Calculated properties

## Ga3CdLi2Sc6 in Immm
vdW-DF2 results
remark: doubtful: it includes the strain energy of another functional's geometry
ΔH_mix relative to Sc2CdGa (Fm-3m) and Sc2LiGa (Fm-3m): -6.405 meV atom⁻¹